r2SCAN meta-GGA predicts that tetragonal NiRhCu$_2$ (#99) has a permittivity at 633 nm (ε1) of -17 and a permittivity at 633 nm (ε2) of 23. r²SCAN+rVV10 predicts that hexagonal Y$_3$TiBi$_5$ (#193) has a permittivity at 633 nm (ε1) of 2.3 and a permittivity at 633 nm (ε2) of 24. r2SCAN meta-GGA predicts that orthorhombic AcMg$_2$Ag (#63) has a permittivity at 633 nm (ε1) of -13 and a permittivity at 633 nm (ε2) of 23. r2SCAN meta-GGA predicts that orthorhombic Cu$_2$SnSe$_2$S (#36) has a permittivity at 633 nm (ε1) of 6.6 and a permittivity at 633 nm (ε2) of 9.4. r²SCAN+rVV10 gives orthorhombic Ba$_3$PdP$_4$ (#71) a permittivity at 633 nm (ε1) of 6.1 and a permittivity at 633 nm (ε2) of 5.5. r2SCAN meta-GGA predicts that rhombohedral Sc$_4$Co$_2$CuZn (#166) has a permittivity at 633 nm (ε1) of -0.80 and a permittivity at 633 nm (ε2) of 18. r2SCAN meta-GGA predicts that Nb12IrIn3 (Pmmm) has a permittivity at 633 nm (ε1) of -6.2 and a permittivity at 633 nm (ε2) of 32. r2SCAN meta-GGA predicts that orthorhombic Y$_3$Ag$_4$Zn$_4$ (#71) has a permittivity at 633 nm (ε1) of -10 and a permittivity at 633 nm (ε2) of 9.5. r2SCAN meta-GGA gives AgHf3N (Cmcm, No. 63) a permittivity at 633 nm (ε1) of 4.3 and a permittivity at 633 nm (ε2) of 19. r2SCAN meta-GGA gives tetragonal MgCu$_4$Al$_3$ (#123) a permittivity at 633 nm (ε1) of -12 and a permittivity at 633 nm (ε2) of 39. r²SCAN+rVV10 predicts that PbTe3 (Im-3m) has a permittivity at 633 nm (ε1) of 10 and a permittivity at 633 nm (ε2) of 37. r²SCAN+U predicts that tetragonal Sr$_2$FeHfO$_6$ (#123) has a permittivity at 633 nm (ε1) of 4.0 and a permittivity at 633 nm (ε2) of 1.9. r2SCAN meta-GGA predicts that triclinic Ir$_4$PdB$_4$ (#2) has a permittivity at 633 nm (ε1) of 6.1 and a permittivity at 633 nm (ε2) of 17. r2SCAN meta-GGA gives orthorhombic YMg$_3$Pd$_2$ (#71) a permittivity at 633 nm (ε1) of -11 and a permittivity at 633 nm (ε2) of 14. r2SCAN meta-GGA gives cubic TiCoRuSn (#216) a permittivity at 633 nm (ε1) of 20 and a permittivity at 633 nm (ε2) of 11. r2SCAN meta-GGA gives orthorhombic Dy$_2$Rh$_3$Ge$_5$ (#72) a permittivity at 633 nm (ε1) of 4.0 and a permittivity at 633 nm (ε2) of 15.